Simulation summary

Calculations on Y2MnS4 in Fd-3m with PBEsol yield a transverse speed of sound in a polycrystal of 2.573 km/s and an elastic Debye temperature of 301.2 K.
Calculations on C48H20Cl4 in P-1 (at p = 2 GPa) with r²SCAN+D3(BJ) yield a lowest optical phonon at the zone centre (negative if imaginary) of 46.38 cm⁻¹.
With HSE06, we obtain for La2STeH2 in P-3m1 (uniaxially strained by +3% along [1-100]) a calculated smallest direct gap of 2.479 eV, a hole mass (harmonic mean over directions) of 0.670 m_e, an energy relative to the unstrained cell of 6.574 meV/atom and a uniaxial stress, positive in tension of 3.481 GPa.
With HSE06, we obtain for Ba2LaRuO6 in R-3 (uniaxially strained by +1.6% along [1-100]) a lattice constant c of 14.63 Å, a density of 6.514 g/cm³, a mean distance to the nearest neighbour of 2.159 Å, a shortest distance from O to its first shell of neighbours of 1.950 Å, a longest distance from O to its first shell of neighbours of 1.956 Å and a mean transverse strain of -0.614 %.
Calculations on CoNi in Pm-3m with LAK (remark: doubtful: it includes the strain energy of another functional's geometry) yield an energy relative to the P4/mmm structure of 131.3 meV/atom.
With PBEsol, we obtain for ZrRuFeGe in F-43m (remark: doubtful: the gap is so narrow that the bands may be crossed or inverted) a calculated smallest direct gap of 0.081 eV.
With HSE06, we obtain for Hf4Fe3Ir in P4/mmm a density of states within about 0.2 eV of the Fermi level of 0.472 states/eV per atom and a largest spin moment on one atom of 2.676 μB.
Calculations on MnPtPdCu in F-43m with PBEsol (remark: not the ground state) yield a bulk modulus of 187 GPa.
With HSE06, we obtain for K3RbMgP2 in R3m a calculated smallest direct gap of 1.264 eV.
With PBEsol, we obtain for Mn3Fe3Pt2Ni2 in P4mm a lattice constant a of 2.718 Å, a lattice constant c of 16.55 Å, a density of 11.40 g/cm³, a mean distance to the nearest neighbour of 2.488 Å, a shortest distance from Pt to its first shell of neighbours of 2.624 Å and a longest distance from Pt to its first shell of neighbours of 2.718 Å.
With r2SCAN, we obtain for Cu2HgSnTe4 in I-42m a lattice constant a of 6.260 Å, a lattice constant c of 12.37 Å, a density of 6.557 g/cm³, a mean distance to the nearest neighbour of 2.644 Å, a shortest distance from Sn to its first shell of neighbours of 2.810 Å and a longest distance from Sn to its first shell of neighbours of 2.810 Å. Experiment gives it a = 6.191 Å (tetragonal) and a density of 6.66 g/cm³ (tetragonal, directly measured, not X-ray).
Calculations on Sr2NiO4 in I4/mmm (ferromagnetic (001) planes stacked antiferromagnetically) with PBEsol yield a net magnetic moment of 0.00 μB/atom.
Calculations on YScN2 in R-3m with r2SCAN yield a volume of 13.1 Å³/atom.
With PBEsol, we obtain for Ti3TaCo4 in R-3m a lattice constant a of 4.106 Å, a lattice constant c of 21.16 Å, a density of 9.034 g/cm³ and a mean distance to the nearest neighbour of 2.466 Å.
Calculations on HfZnGa in P63/mmc with PET-OMat-S (machine-learned potential) yield a shear modulus (Hill average) of 74.55 GPa, a Young's modulus (Hill average) of 183.7 GPa, an elastic constant C11 of 205.2 GPa, an elastic constant C12 of 63.46 GPa, an elastic constant C13 of 76.01 GPa and an elastic constant C33 of 186.0 GPa.
With r²SCAN+SOC, we obtain for BaCaTaNbO6 in F-43m (uniaxially strained by +3% along [001]) a volume of 13.5 Å³/atom.
Calculations on Al2Ge2O7 in C2/m (at p = 9 GPa) with PBEsol yield a mean electron effective mass of 0.36 m_e.
Calculations on Sc3IrO6 in R-3 (-1% equibiaxial strain in (0001)) with r2SCAN yield a calculated smallest direct gap of 2.476 eV.
Calculations on MgY2Se4 in Aem2 with LDA (remark: doubtful: it includes the strain energy of another functional's geometry) yield an energy relative to the I-4 order of 8.488 meV/atom.
With MACE-MPA-0 (machine-learned potential), we obtain for V4C3 in R-3m a bulk modulus of 301 GPa.
With HSE06+D3, we obtain for C2H6Hg in P21/c (shear strain of +3.38% between the [001] and [010] directions) a mean electron effective mass of 0.95 m_e.
Calculations on Nb3Co2NiSi3 in P3m1 with LDA yield a density of states within about 0.2 eV of the Fermi level of 0.450 states/eV per atom.
Calculations on LiHfIrGe in F-43m with MACE-MPA-0 (machine-learned potential) yield a volume of 15.2 Å³/atom.
With optB86b-vdW, we obtain for LiNbFeSn in F-43m (+0.5% equibiaxial strain in (001)) a volume of 14.5 Å³/atom.